{"compound": "hexagonal TaWN2", "space_group": "P-6m2, No. 187", "system": "-2.25% equibiaxial strain in (10-10)", "method": "PBE", "density of states within about 0.2 eV of the Fermi level [states/eV per atom]": 0.405, "mean Fermi velocity [10⁵ m/s]": 5.588}
{"compound": "hexagonal RbC8", "space_group": "P6/mmm, No. 191", "system": "+2% uniaxial strain parallel to [0001]", "method": "PBE", "density of states within about 0.2 eV of the Fermi level [states/eV per atom]": 0.240, "energy relative to the unstrained cell [meV/atom]": -0.520, "uniaxial stress, positive in tension [GPa]": 0.578}
{"compound": "monoclinic Cd4SeTe3", "space_group": "C2/m, No. 12", "method": "PBEsol", "density of states within about 0.2 eV of the Fermi level [states/eV per atom]": 0.417}
{"compound": "trigonal TaSi2C3", "space_group": "P3m1, No. 156", "method": "TPSS", "density of states within about 0.2 eV of the Fermi level [states/eV per atom]": 0.392}